trigonal MgZn<sub>2</sub>Te<sub>3</sub> (space group P3m1, trigonal), (11-20) facet, 6.7 Å film by vdW-DF-cx → ionisation energy 5.4 eV